Simulation summary

gaseous WF6(thf), name: hexafluoro(tetrahydrofuran)tungsten | ωB97X-D3(BJ) | vibrational zero-point energy: 3.702 eV
hydroxylated ZrO2(-111) (monoclinic) bearing 2.3 terminal OH/nm², 2.3 bridging OH/nm² and 2.3 H2O/nm², etch step *Zr + *OH + HCl(g) + H2O(g) → *Zr-Cl + H2O(g) + H2O(g) (HCl turning OH into H2O, with H2O as the proton's relay), 1.33 nm² supercell | rev-vdW-DF2//r2SCAN+rVV10 (remark: not checked against measurements; no saddle was found; the barrier from the intact adsorbed state is unknown) | maximum energy increase from any state to any later state along the reaction path, counting desorption: 1.47 eV
wurtzite AlN(0001) thin film sandwiched between NiAl(110) electrodes under short-circuit conditions, 8 cation planes thick, CsCl-type NiAl strained to fit the film, abrupt single-domain model, polarized from bottom to top, with one N moved from the film's outermost layer into the electrode at the bottom interface, one per 42 Å², neutral cell, planes counted from the interface that the polarization points away from | r2SCAN+rVV10 (remark: not checked against measurements; the electrode is strained by up to 6.0%; an electrode reconstructed) | defect-induced band-edge shift in cation plane 1 (referenced to E_F): -0.12 eV | defect-induced band-edge shift in cation plane 2 (referenced to E_F): 0.17 eV | defect-induced band-edge shift in cation plane 3 (referenced to E_F): 0.17 eV | defect-induced band-edge shift in cation plane 4 (referenced to E_F): 0.14 eV | defect-induced band-edge shift in cation plane 5 (referenced to E_F): 0.10 eV | defect-induced band-edge shift in cation plane 6 (referenced to E_F): 0.07 eV
polar orthorhombic (Pca21) Hf0.5Zr0.5O2 with La on 6.25% of the cation sites, Gd on 6.25% of the cation sites and compensating vacancies on 3.12% of the O sites, stress-free, one quasi-random Hf14Zr14La2Gd2O62 cell, single domain, axis 1 the long one and 3 along the polarization as counted from fluorite | DFT (LDA) (remark: not checked against measurements) | elastic stiffness constant C11: 348 GPa | elastic stiffness constant C22: 373 GPa | elastic stiffness constant C33: 374 GPa | elastic stiffness constant C23: 141 GPa | elastic stiffness constant C13: 135 GPa | elastic stiffness constant C12: 153 GPa
interstitial-type H defect near the boundary of non-crystalline Al2O3 on non-crystalline SiO2, d = 0.7 Å from interface 1 into a-SiO2, bonding: 1 O (q = +1), 2 Al (q = -1), E_F = VBM of a-Al2O3, reference: molecular H2 | DFT (r2SCAN) (remark: one site in one model; not checked against measurements) | defect formation energy in charge state +1: -2.07 eV | defect formation energy in charge state 0: 2.20 eV
hydroxylated (111) surface of bixbyite Y2O3 with a bridging OH density of 3.1 nm⁻², band of the bend of OH bonded to three Y (the lower in wavenumber of 2 such; 2 modes per cell) at the reacting site before the step O-H* + MoO2Cl2 → O-MoO2Cl* + HCl, 1.9 nm² supercell | rev-vdW-DF2 (remark: such values missed their lab check in r2SCAN+rVV10) | intensity-weighted band center in the harmonic approximation: 510 cm⁻¹
bixbyite In2O3, substitutional nitrogen impurity at the oxygen site paired with a substitutional zirconium impurity at the indium site (NO–ZrIn), minimum-energy configuration at every charge state | hybrid DFT (HSE06) (remark: the pair may not be bound; not checked against measurements) | min eig(P_ij), elastic dipole tensor, q = +2, E_F − E_VBM = 0 (positive for expansion): 0.2 eV | P_2 (principal elastic dipole components ordered P_1 ≤ P_2 ≤ P_3, positive = expansive), q = +2, E_F = E_VBM: 4.6 eV | P_1 in the +2 charge state for E_F = E_v (elastic dipole principal values ordered P_1 ≥ P_2 ≥ P_3, positive for dilatation of the crystal): 8.8 eV
O vacancy near the interface of SiO2 on a Si0.75Ge0.25(110) layer strained to the Si lattice, in a-SiO2, 2.6 Å from interface 2, site bonded to 2 Si, E_F at the Si0.75Ge0.25 VBM, referenced to molecular O2 | hybrid DFT (HSE06) (remark: one site in one model; the carrier is trapped on other atoms nearby; its rebonding leaves an atom further out short of a bond; not checked against measurements) | defect formation energy in charge state +1: 6.34 eV
N2O* → N2* + O* on Ir(111) precovered with 7.8 CO/nm², 1.03 nm² surface supercell | RPBE//rev-vdW-DF2 (remark: the layer rearranges into a higher form than its reference, and a lower one may exist; the reactant is unbound in this method, so this means little) | E_a from the adsorbed reactant: 0.04 eV
Ge(001)-(2×1):H surface, apart from the reacting sites, reaction I* + H* → HI(g) (recombinative desorption) at the two atoms of one dimer (Ge-I and Sn-H), surface cell area 2.56 nm² | HSE06-D3(BJ)//r2SCAN+rVV10 with a ωB97M-V cluster correction (remark: r2SCAN+rVV10 missed its lab check on barriers) | activation energy: 1.69 eV | activation energy of the reverse reaction starting from the adsorbed products: 0.06 eV | energetic span δE, max(E_j − E_i) with state j after state i, desorption included: 2.18 eV
nickel silicide NiSi (Pnma, orthorhombic), carbon interstitial defect (C_i), alternative low site, C in a 4 Si + 2 Ni environment, host Ni displaced, 0.78 Å from the nearest perfect-lattice Ni site | DFT (r2SCAN) (remark: rough, from a coarse k-mesh) | trace of the relaxation volume tensor: 7.7 Å^3
gaseous HfCl3(OCH2CF3), name: trichloro(2,2,2-trifluoroethoxo)hafnium | binary-encounter-Bethe (BEB) theory on Hartree-Fock orbitals with an ωB97M-V threshold (remark: not checked against measurements) | total cross section for ionization by electron impact at 12 eV: 0.0637 Å² | total cross section for ionization by electron impact at 15 eV: 1.34 Å²
O interstitial in amorphous In-Ga-O (In:Ga = 1:5), site whose q = 0 relaxed structure is a peroxide, Ga–O distances 2.00 and 2.09 Å to one O and 1.87 and 1.99 Å to its partner, n-type limit with E_F at the CBM, ½O2 reservoir | DFT (r2SCAN) (remark: a learned potential made the glass; not checked against measurements, and a related check on crystals missed; one site in one model; includes a lasting rearrangement of the glass) | formation energy in charge state 0: 0.92 eV
Mg_2 cluster adsorbed on Ta(110), lowest-energy structure found, unreacted with the surface | r2SCAN+rVV10 (remark: this method missed its lab check) | binding energy per atom relative to isolated adatoms (positive = bound): -0.03 eV | energy required to detach a single atom from the cluster onto the bare surface as an isolated adatom: -0.05 eV | E/atom above the bulk metal: -0.52 eV | binding energy per atom relative to free atoms (positive = bound): 2.33 eV
a-InGaZnO (In:Ga:Zn = 5:1:6), O atom (neighbours Zn at 1.94 Å (which has 3 O), Zn at 1.97 Å (4 O), Zn at 1.99 Å (3 O), Zn at 2.03 Å (4 O); 2.61 Å from the defect) at an O vacancy (charge 0; the missing O was bonded to 2 In and 2 Zn; nearest metals In at 1.7 Å, Zn at 1.7 Å, In at 2.4 Å, Zn at 2.7 Å and Zn at 3.1 Å) | HSE06 on r2SCAN geometries (remark: such values missed their lab check; a learned potential made the glass) | ¹⁷O quadrupolar coupling constant C_Q: -2.25 MHz | EFG asymmetry parameter η: 0.70
the first transition state in the aqueous cleavage of the Si-N bond of Si(CH3)2(NH2)-NHSiH3 (a cluster model of SiCN) by HF with HCl, 3 further explicit waters, etchant at 1 mol/L, its parts already together, associative path; at this point: Si-F forms and 3 H transfers | ωB97M-V/SMD//B3LYP-D4 | Wiberg bond index of the Si–N bond to the leaving group: 0.80 | IAO-derived charge of the silicon center: 1.59 e | charge of the departing N atom in the intrinsic atomic orbital basis: -1.15 e | Si-F Wiberg bond order (forming bond): 0.14